First-principles data

TiNiZn2 in Fm-3m
functional: PBEsol
density: 7.641 g/cm³
mean distance to the nearest neighbour: 2.559 Å
lattice constant a: 5.909 Å
mean distance from the Ni site to its 8 nearest neighbours: 2.559 Å